{"compound": "α-SnSe", "space_group": "Pnma", "system": "neutral Se vacancy", "method": "r2SCAN+rVV10", "change of the net moment by a vacancy [μB]": 0.00}
{"compound": "Ba2SnTe3", "space_group": "P-3m1", "system": "neutral Sn vacancy", "method": "r2SCAN+rVV10", "change of the net moment by a vacancy [μB]": 1.78}